[DFT (r2SCAN)] Al5 Cu2 Ni1 Ru2 [Cm]: density of states within about 0.4 eV of the Fermi level = 0.447 states/eV per atom
[hybrid DFT (HSE06)] Al1 Ba2 Zn2 [C2/m], Li-on-Zn substitution (Li_{Zn}) (9-fold site), 1 in every 12 substituted (remark: doubtful: it relaxed to a cell whose proportions differ from the given one's by over 8%): density of states within about 0.4 eV of the Fermi level = 0.696 states/eV per atom
[MS-B86bl] Pd3Pb2Se2 [R-3m]: density of states within about 0.4 eV of the Fermi level = 0.375 states/eV per atom
[rVV10] Hf2Zr2TiSe10 [P3m1], neutral Se vacancy (site 10 of 10), 45-atom cell: density of states within about 0.4 eV of the Fermi level = 0.370 states/eV per atom